Simulation summary

- a shorted capacitor of tetragonal (P4mm) BaTiO3 (001) between Pt(001) electrodes, 17 cation planes thick, ending in TiO2, fcc Pt strained to fit the film, abrupt single-domain model, with Nb in place of all the outermost cations at its top interface, polarized toward the top interface, reached by spontaneous reversal from the opposite polarity: r2SCAN+rVV10 (remark: not checked against measurements) out-of-plane electric field in the film (negative if it opposes the polarization) 0.8 MV/cm